DFT results

PtSeTe (space group P3m1), Bi_Se, 1 in 9 | rev-vdW-DF2 (remark: doubtful: it includes the strain energy of another functional's geometry) | substitution energy E_sub 0.46 eV
Pt₂S₃Te (space group P3m1), neutral V_Pt (next to 3 S and 3 Te), 24-atom cell | vdW-DF-C09 | mean density of states in a window of roughly ±0.4 eV centred on EF 0.298 states/eV per atom
Na6GeSe (space group P-6m2), neutral Na vacancy (9-fold site), 24-atom cell | GGA-PBE | mean density of states in a window of roughly ±0.4 eV centred on EF 0.297 states/eV per atom
H₄MnO₂Cl₂ (space group C2/m), Al_Mn, 1 in 4 | PBEsol+U (remark: not the ground state) | total magnetization of the cell 14 Bohr magnetons | maximum site-projected spin moment 4.421 Bohr magnetons